Computed values

hydroxylated anatase TiO2(001), with 4.7 terminal OH per nm², surface O atom (bonded to Ti, and to Ti of the adsorbate; accepting an H bond from O; 0.1 Å below the adsorbate-free surface's top heavy atom; one of 2 alike) beside the adsorbed product of the step O-H* + O-Ti(NEtMe)3* → (O)2Ti(NEtMe)2* + HNEtMe (earlier: Ti(NEtMe)4 binds at O-H and loses NEtMe as HNEtMe), coverage 0.78 per nm² by r²SCAN+rVV10 (remark: the real surface's full reconstruction is left out; the product may have lower forms) => oxygen–titanium bond length 1.81 angstrom, O–Ti bond length to the adsorbate 1.91 angstrom, accepted H-bond length (H···acceptor, O donor) 1.62 angstrom